Simulation summary

N<sub>5</sub>Ta<sub>4</sub>V (P-6m2, hexagonal) ((0001) plane strained biaxially by -1.6%) was studied in DFT-PBEsol, where its DOS within ~0.2 eV of E<sub>F</sub> equals 0.057 states/eV per atom, its total energy per atom referenced to zero strain equals 13.99 meV per atom and its average in-plane stress (σ<sub>xx</sub> + σ<sub>yy</sub>)/2 (tensile > 0) equals -13.82 GPa.
Within TPSS, Ag<sub>2</sub>Cu<sub>3</sub>PdSn<sub>2</sub> (Pm, monoclinic) (remark: doubtful: it includes the strain energy of another functional's geometry) is found to have an enthalpy of formation of -0.09 eV atom⁻¹.
Within SevenNet-0 (machine-learned potential), Cd<sub>3</sub>Mg<sub>2</sub>O<sub>8</sub>Zn<sub>3</sub> (P3m1, trigonal) ((11-20) plane strained biaxially by +2.4%) is found to have a total energy per atom referenced to zero strain of 7.649 meV per atom and an average in-plane stress (σ<sub>xx</sub> + σ<sub>yy</sub>)/2 (tensile > 0) of 3.746 GPa.
Within MACE-MPA-0 (machine-learned potential), SSeZn<sub>2</sub> (P3m1, trigonal) (+3% uniaxial strain parallel to [11-20]) is found to have a V/N of 22.3 Å³/atom.
cubic perovskite cesium cadmium fluoride (Pm-3m) ((001) plane strained biaxially by -1.6%) was studied in DFT (LDA) (remark: doubtful), where its hole eff. mass (directional harmonic avg.) equals 0.893 mₑ.
Within r2SCAN+rVV10, Cr<sub>2</sub>LaO<sub>6</sub>Y (R3, rhombohedral) is found to have a hole eff. mass (directional harmonic avg.) of 4.029 mₑ and a maximum site-projected spin moment of 2.761 μ_B.
Sr2BiNbO6 (P4/mmm) was studied in LAK (remark: doubtful: it includes the strain energy of another functional's geometry), where its enthalpy of formation equals -2.47 eV atom⁻¹.
Within DFT-PBEsol, CHf<sub>2</sub>N<sub>3</sub>V<sub>2</sub> (C2/m, monoclinic) is found to have a DOS within ~0.2 eV of E<sub>F</sub> of 0.495 states/eV per atom.
Within DFT-PBE, BiS<sub>3</sub>Sb (C2, monoclinic) ((100) plane strained biaxially by +3.6%) is found to have a lattice parameter along the a axis of 10.22 Å, a b lattice parameter of 8.528 Å, a lattice constant c of 7.224 Å, a crystallographic density D<sub>x</sub> of 4.674 g/cm³, an average nearest-neighbor distance of 2.537 Å and a shortest Bi–X distance (X in the first shell) of 2.610 Å.
GeHf<sub>2</sub>O<sub>8</sub>Sn (Cmm2, orthorhombic) was studied in DFT-PBEsol, where its electron band mass equals 0.42 mₑ.
Within DFT (r2SCAN), delta-WN (P-6m2) (+3% biaxial strain in the (0001) plane, other dimensions held) (remark: doubtful: the k-mesh, or the interpolation on it, may be too coarse) is found to have a DOS within ~0.2 eV of E<sub>F</sub> of 0.524 states/eV per atom.
S<sub>2</sub>Se<sub>2</sub>SnTi (P3m1, trigonal) was studied in DFT (LDA) (remark: doubtful: it includes the strain energy of another functional's geometry), where its enthalpy of formation equals -0.82 eV atom⁻¹.
Within TPSS, NbO<sub>10</sub>Ta<sub>3</sub> (Pm, monoclinic) is found to have a calculated electronic band gap of 1.85 eV.
Within DFT-PBE, NbO<sub>8</sub>Ru<sub>2</sub>W (P2/m, monoclinic) ((100) plane strained biaxially by +1.6%) is found to have a maximum first-shell bond length around niobium of 2.014 Å and a (100) out-of-plane strain of -2.431 %.
CeB6 (Pm-3m) was studied in PBEsol+D3(BJ), where its net magnetization equals 0.09 Bohr magnetons per atom.
Within hybrid DFT (HSE06), WMo3Se5Te3 (P3m1) is found to have a calculated electronic band gap of 0.48 eV.
Within SevenNet-l3i5 (machine-learned potential), Bi<sub>2</sub>O<sub>6</sub>RuV (P4/mmm, tetragonal) (under an applied pressure of 12 GPa) is found to have a V/N of 11.7 Å³/atom.
Within rev-vdW-DF2, BN (P-6m2, hexagonal) (under an applied pressure of 0.5 GPa) is found to have a ΔV/V<sub>0</sub> of -1.366 %.
Within DFT (LDA), LiFeF3 (Cmc21) (+2.4% biaxial strain in the (001) plane) is found to have a maximum site-projected spin moment of 3.556 μ_B, a total energy per atom referenced to zero strain of 4.298 meV per atom and an average in-plane stress (σ<sub>xx</sub> + σ<sub>yy</sub>)/2 (tensile > 0) of 3.421 GPa.
Within DFT-PBEsol, LiCo6B4 (P-6m2) (on the lattice of LiCo6P4) (remark: doubtful: a control may not isolate what it is meant to, or may not be quite as described) is found to have a DOS within ~0.4 eV of E<sub>F</sub> of 1.104 states/eV per atom.
Within LDA (VWN), MnRhCd2 (Fm-3m) (at 4.5 GPa) is found to have a net magnetization of 0.89 Bohr magnetons per atom.
Within DFT-PBE, WGeSi (I4mm) (-3.6% uniaxial strain along [110], other dimensions held) is found to have an average nearest-neighbor distance of 2.597 Å, a shortest Ge–X distance (X in the first shell) of 2.629 Å and a maximum first-shell bond length around germanium of 2.705 Å.
Within PET-MAD-S 1.6 (machine-learned potential), Ru3Ag (Immm) (remark: without LO-TO splitting) is found to have a highest optical phonon frequency at Γ of 266 1/cm.
Within PET-MAD-S 1.6+D3(BJ) (machine-learned potential), Al<sub>5</sub>P<sub>3</sub>Sb<sub>2</sub> (R3m, rhombohedral) is found to have a single-crystal elastic constant C44 of 34.43 GPa, a VRH Poisson's ratio of 0.270, an estimated Vickers hardness (empirical correlation) of 5.609 GPa, a longitudinal wave speed c<sub>L</sub> in a polycrystal of 5.946 km/s, a v<sub>t</sub> (polycrystal) of 3.340 km/s and a Debye temperature (elastic) of 386.3 K.